Calculated properties

- the reaction Ir(C2H4)2(acac)* → Ir(C2H4)(acac)* + C2H4* on Ir(211) precovered with 4.4 Al per nm², 1.82 nm² cell, acac: acetylacetonate: rev-vdW-DF2 (remark: DFT didn't follow the whole path) Ir-C distance in the transition state (breaking bond) 2.96 Å, magnitude of the transition state's imaginary frequency (rigid slab) 99 cm-1, net Bader charge on the adsorbate in the transition state -2.12 e